First-principles data

When the hafnium-vacancy pair (Hf<sub>Al</sub>–V<sub>N</sub>) in wurtzite aluminum nitride in P6<sub>3</sub>mc (charge 0, spin 1, about Cs symmetry, nucleus: Al with 4 N at 1.87 to 1.90 Å, 5.31 Å from the atom with the most spin, mean of 2 alike) is calculated with DD-PBE0 on HSE06 geometries (remark: the isotropic part lacks core polarization), the ²⁷Al isotropic hyperfine coupling constant is 10.7 MHz and the ²⁷Al anisotropic hyperfine constant b (A∥ = a + 2b) is 0.90 MHz.
We ran HSE06 hybrid DFT on Os on Al's site in α-Al2O3 in R-3c (charge +2, spin 3/2, about C3 symmetry, nucleus: Al with 6 O at 1.80 to 2.07 Å, 2.9 Å from the atom with the most spin, mean of 3 alike) (remark: the isotropic part lacks core polarization) and found that its ²⁷Al isotropic hyperfine coupling constant is 5.80 MHz and its ²⁷Al anisotropic hyperfine constant b (A∥ = a + 2b) is 0.94 MHz.